Computed values

crystal & space group & case & theory & computed VBM–CBM gap [eV] & expt. \\
\hline
PbFI & P4/nmm & sheet, 2 layers & rev-vdW-DF2 & 2.0 & - \\
Ge1 Pd2 Sn1 (100) surface & Pmn2_1, #31 & 3.6 Å thin film & r2SCAN+rVV10 & 0.0 & - \\
C54 titanium digermanide (001) surface & - & 6.5 Å thin film & PBEsol & 0.0 & bulk TiGe2 (Fddd): band gap 0 eV (metallic, no gap) \\
Zn1 Zr2 & - & thin film exposing the (100) face, t ≈ 8 Å, outermost Zn atoms replaced with Cu & WC & 0.0 & - \\